Computed values

With HSE06, we obtain for Rb2ZrAs2 [Ibam] a net magnetic moment of 0.00 μB per atom.